| formula | symmetry | case | theory | result |
|---|---|---|---|---|
| Hf2MoPd | P4/mmm | - | GGA-PBEsol | density of electronic states g(E) within roughly 0.2 eV on either side of the Fermi level 0.650 states/eV per atom; mean magnitude of the group velocity on the Fermi surface 4.107 10⁵ m/s |
| B$_{6}$MoTi$_{2}$ | P6/mmm, hexagonal | - | HSE06 | density of electronic states g(E) within roughly 0.2 eV on either side of the Fermi level 0.280 states/eV per atom |
| NbPt | Amm2 | +1% uniaxial strain along [001] | SCAN+rVV10 | density of electronic states g(E) within roughly 0.2 eV on either side of the Fermi level 0.818 states/eV per atom; E$_{strained}$ − E$_{unstrained}$ 1.065 meV/atom; uniaxial stress (+ tensile, − compressive) 2.140 GPa |
| InPd$_{3}$ | Pm$\bar{3}$m, cubic | uniaxially strained by +1% along [001] | GGA-PBEsol | density of electronic states g(E) within roughly 0.2 eV on either side of the Fermi level 0.828 states/eV per atom; mean magnitude of the group velocity on the Fermi surface 3.502 10⁵ m/s; E$_{strained}$ − E$_{unstrained}$ 0.273 meV/atom; uniaxial stress (+ tensile, − compressive) 0.631 GPa |